First-principles data

| compound | case | theory | remark | result |
|---|---|---|---|---|
| amorphous Al₂O₃ surface bearing 7.2 OH groups per nm² | reaction OH* + phenol → OPh* + H2O, lateral cell area: 1.11 nm² | HSE06-D3(BJ)//r2SCAN+rVV10 | not checked against measurements; one patch of a glass that a learned potential made; other bonds change too; the slab has a lower form | reaction energy from the separated reactants to the separated products -0.72 eV; by-product desorption energy 0.04 eV |
| reaction SiC* → C* + Si* on Si-terminated NbSi2(10-12) | - | optB88-vdW//rev-vdW-DF2 | not checked against measurements | ΔEr (each adsorbed species calculated separately) 0.84 eV |